Computed values

r²SCAN+U+rVV10 gives the (001) surface of tantalum vanadium oxide TaVO5 (P4/n) an ionization energy of 9.1 eV. r²SCAN gives WAcO4Cl (C2/m) a cell volume per atom of 21 Å³ per atom. r²SCAN+rVV10 predicts that the gallium selenide Ga7Se10 (R32) has an enthalpy of formation of -0.7 eV atom⁻¹. r²SCAN+rVV10 gives SnGe7Te8 (R3m) a bulk elastic modulus of 36 GPa. r²SCAN with the RPA's correction predicts that a neutral O vacancy in Ba2Zr2O5 (P4/mmm) has a RPA-corrected oxygen vacancy formation energy of 6.39 eV. G0W0 from r²SCAN (with r²SCAN's spin-orbit coupling added) gives the magnesium beryllium telluride Mg3Be4Te7 (C2) a calculated direct QP gap (G₀W₀+SOC) of 3.54 eV and a lowest direct bandgap relative to the fundamental bandgap (one-shot GW with spin-orbit interaction) of 0.28 eV. r²SCAN predicts that the (131) surface of VReSi4 (Cmmm) has a vacuum work function of 4.5 eV. r²SCAN gives Cs2SrBr4 (Cmce) a D_calc of 3.51 g cm⁻³, an energy relative to competing phases of 16 meV/atom and an energy of cohesion of 3.42 eV atom⁻¹. r²SCAN gives the holmium osmium boride HoOs3B2 (P6/mmm) an enthalpy of formation of -0.4 eV atom⁻¹. r²SCAN gives Co3NaGeO8 (R-3m) a cell volume per atom of 12 Å³ per atom. PBEsol predicts that the (112) surface of hafnium antimonide Hf2Sb (I4/mmm) has a vacuum work function of 4.0 eV. PBEsol gives Zr4W3Re5 intermetallic (R-3m) a D_calc of 14.62 g cm⁻³, an energy relative to competing phases of 25 meV/atom and a DOS at the Fermi level of 0.88 per eV per atom. PBEsol gives LaRhPdP (Cmcm) a modulus of rigidity (G) of 53 GPa and a Young's modulus of 141 GPa. r²SCAN+rVV10 gives the magnesium tin selenide MgSnSe3 (Fddd) a D_calc of 5.07 g cm⁻³, an energy relative to competing phases of 134 meV/atom and an energy of cohesion of 3.40 eV atom⁻¹. RPBE gives the (201) surface of ThRh2As (Pnma) a RPBE ΔE_ads(*C) of 2.66 eV. r²SCAN gives the (101) surface of theta-copper dialuminide a vacuum work function of 4.6 eV. r²SCAN+rVV10 predicts that CdCu2Rh2Mg3Sb4 (P-4m2) has a total magnetic moment per atom of 0.0 μB/atom. r²SCAN gives the (102) surface of ReMnB4 (Pmma) a specific surface energy of 3.1 J/m². HSE06 predicts that the copper iron gallium oxide Cu2FeGaO4 (P2/m) has a calculated bandgap of 2.0 eV. As measured, CuGa0.5Fe0.5O2 (alloy, delafossite, R-3m) has an optical gap of 3.4 eV (film, direct). derived from HSE06, and from the study of a defect (r²SCAN, against HSE06's band edges) gives interstitial H (H_i) in Bi2Si2O7 (C2/m) a H⁺ formation energy at the hydrogen donor level of 1.10 eV. r²SCAN predicts that the molybdenum nickel gallium nitride Mo6Ni3GaN2 (C2) has a modulus of rigidity (G) of 135 GPa and a Young's modulus of 348 GPa. r²SCAN gives the (01-12) surface of Ti6Ru7Be intermetallic (R-3) a specific surface energy of 3.0 J/m². r²SCAN gives the (110) surface of L12 AlCu3 (Pm-3m) a vacuum work function of 4.6 eV. r²SCAN gives the (40-1) surface of Sc2Mg3GeS4 (Cm) a specific surface energy of 0.6 J/m². r²SCAN predicts that the copper gallium aluminum oxide Cu7GaAl6O14 (P63/m) has a total magnetic moment per atom of 0.0 μB/atom. r²SCAN gives La2Pd intermetallic (C2/m) a cell volume per atom of 30 Å³ per atom. HSE06 gives LiGeB6 (Cmce) a bulk modulus K at the HSE06 level of 165 GPa, a HSE06 shear modulus G of 141 GPa and a Young's modulus calculated with HSE06 of 329 GPa. r²SCAN predicts that the (001) surface of NiGa4 intermetallic (I4/mmm) (ISPIN = 1) has a vacuum work function of 3.8 eV. r²SCAN gives Ni2In2Sn (P3m1) a calculated bandgap of 0.0 eV. r²SCAN gives BaAg5 intermetallic (P6/mmm) an enthalpy of formation of -0.2 eV atom⁻¹. the study of a defect (r²SCAN, against HSE06's band edges) gives B on C's site in RbScAl4CTeSe5 (Cm) a defect formation energy at mid-gap under the most favorable growth conditions of 0.74 eV. r²SCAN gives Ca2AuBi intermetallic (Fm-3m) a total magnetic moment per atom of 0.0 μB/atom.